Calculated properties

Q: What does LDA give for HgCdSTe (P3m1, No. 156) ((11-20) in-plane biaxial strain of +1.5%) (remark: without LO-TO splitting)?
A: The highest zone-center phonon frequency is 247 cm⁻¹.

Q: What does PET-OMat-S (machine-learned potential) give for Ru4Co5 (I4/mmm, No. 139) (remark: without LO-TO splitting)?
A: The highest zone-center phonon frequency is 245 cm⁻¹.